Computed values

At the r²SCAN+SOC level, a substitutional Cd impurity at the Au site (next to 6 Ag and 6 Au) in Au7Ag2 (space group P-31m, no. 162) (1 in 21) (remark: doubtful) shows a DOS within ~0.4 eV of EF of 0.290 states/eV per atom. According to AM05, a substitutional Ag impurity at the Cu site in Heusler HfCu2Al (space group Fm-3m, no. 225) (1 in 16) has a DOS within ~0.4 eV of EF of 0.302 states/eV per atom. At the r²SCAN-L level, Ga substituting for Ta in α-Ta2C (space group P-3m1) (16.7% Ga) shows a DOS within ~0.4 eV of EF of 0.372 states/eV per atom. At the r²SCAN+rVV10 level, YTaN2 (space group R-3m) shows a DOS within ~0.4 eV of EF of 0.319 states/eV per atom. According to DFT-HSE06, a substitutional Cu impurity at the Mg site (site 3 of 3) in Ca2Mg9La (space group C2/m, no. 12) (1 in 27) has a DOS within ~0.4 eV of EF of 0.538 states/eV per atom. According to DFT-PBEsol, a substitutional Pb impurity at the Si site in Hf5Si3 (space group P6_3/mcm, no. 193) (1 in 12) has a DOS within ~0.4 eV of EF of 0.502 states/eV per atom. At the TM level, a substitutional In impurity at the Al site (site 1 of 3) in orthorhombic MnAl6 (1 in 24) shows a DOS within ~0.4 eV of EF of 0.349 states/eV per atom. According to DFT-PBEsol, P substituting for Sb in SbTe5 (space group P2/m) (1 in 4) (remark: doubtful: it relaxed to a cell whose proportions differ from the given one's by over 8%) has a DOS within ~0.4 eV of EF of 0.476 states/eV per atom. At the DFT (LDA) level, Ta2Nb2HfC5 (space group C2/m) shows a DOS within ~0.4 eV of EF of 0.292 states/eV per atom. According to HISS, Ca3Pd2 (space group R-3, no. 148) has a DOS within ~0.4 eV of EF of 0.351 states/eV per atom. According to DFT-HSE06, RhCoZnSn (space group F-43m, no. 216) has a DOS within ~0.4 eV of EF of 0.319 states/eV per atom, a degree of spin polarisation around EF of -3.90 % and a maximum spin magnetic moment on a single atom of 1.806 μ_B. According to DFT-r2SCAN, a neutral Ca-on-Mg antisite (site 1 of 2) in Ca5Mg4Y (space group P4/mmm, no. 123) (40-atom cell) has a DOS within ~0.4 eV of EF of 1.021 states/eV per atom. At the optPBE-vdW level, a neutral Nb-on-Ga antisite in Nb3Ru4Ga (space group R-3m) (32-atom cell) shows a DOS within ~0.4 eV of EF of 0.837 states/eV per atom. At the r²SCAN-L level, InGa2Sb3 (space group C222_1, no. 20) shows a DOS within ~0.4 eV of EF of 0.433 states/eV per atom. According to MS2, a neutral vacancy on the Mo sublattice (site 3 of 3) in Nb6Mo5Al (space group C2/m, no. 12) (24-atom cell) has a DOS within ~0.4 eV of EF of 0.717 states/eV per atom. According to vdW-DF3-opt1, Ti2Nb2C3N (space group R-3m, no. 166) has a DOS within ~0.4 eV of EF of 0.348 states/eV per atom.